{"formula": "Sr₂TiPd₄Sb₃", "sg": "P4̄m2, No. 115", "xc": "r²SCAN", "magnitude of the Ti quadrupole coupling constant [MHz]": 0.353, "highest-frequency Ti NQR line [MHz]": 0.076}
{"formula": "MgHfZr₄", "sg": "P2₁/m, No. 11", "xc": "r²SCAN", "magnitude of the Hf quadrupole coupling constant [MHz]": 706, "highest-frequency Hf NQR line [MHz]": 141}
{"formula": "Ba₂Au₄Zn₃Ge", "sg": "P4̄m2, No. 115", "xc": "r²SCAN", "magnitude of the Ge quadrupole coupling constant [MHz]": 21.5, "highest-frequency Ge NQR line [MHz]": 3.59}
{"formula": "Ca₄PdGe", "sg": "C2/c, No. 15", "xc": "r²SCAN", "magnitude of the Ge quadrupole coupling constant [MHz]": 28.5, "highest-frequency Ge NQR line [MHz]": 4.74}